Computed values

[r2SCAN ΔSCF on r2SCAN+rVV10 geometries] hydroxylated monoclinic HfO2(-111) surface (2.3 terminal OH/nm², 2.3 bridging OH/nm²), Si atom (bonded to 3 H and Si) of intact adsorbed Si2H6, coverage 0.76 per nm² (remark: its lab check passed, but had no case like this): core-level Si 2p3/2 binding energy (from the vacuum level of the adsorbate-free surface, calibrated to one measured line) = 104.72 eV
[r2SCAN ΔSCF on r2SCAN+rVV10 geometries] Si(100)-(2×1), with one Cl on each dimer atom, surface Si atom (bonded to 3 Si, and to N of the adsorbate; 2.0 Å below the adsorbate-free surface's top heavy atom) beside intact adsorbed imidazole, coverage 0.85 per nm² (remark: a bond of the surface opens): core-level Si 2p3/2 binding energy (from the vacuum level of the adsorbate-free surface, calibrated to one measured line) = 105.94 eV, core-level Si 2p3/2 binding-energy shift (relative to the substrate's own line) = 1.02 eV, initial-state part of the Si 2p3/2 shift (relative to the substrate's own line) = 0.79 eV, final-state (screening) part of the Si 2p3/2 shift (relative to the substrate's own line) = 0.23 eV
[HSE06 ΔSCF on r2SCAN+rVV10 geometries] pristine monoclinic ZrO2(-111), Si atom (in Cl2HSi; bonded to H and 2 Cl, and to O of the surface) of reacted SiHCl3 (split into Cl2HSi (on O and Zr) and Cl (on Zr)), coverage 0.75 per nm² (remark: its lab check passed, but had no case like this; other products may be lower): core-level Si 2p3/2 binding energy (from the vacuum level of the adsorbate-free surface, calibrated to one measured line) = 108.31 eV
[PBEsol ΔSCF on r2SCAN+rVV10 geometries] bare Ru(0001), Si atom (bonded to O and 3 C) of intact adsorbed SiMe3(OH), coverage 0.99 per nm² (remark: its lab check passed, but had no case like this; the hole is probably overscreened in this small cell): core-level Si 2p3/2 binding energy (from the Fermi level, calibrated to one measured line) = 101.06 eV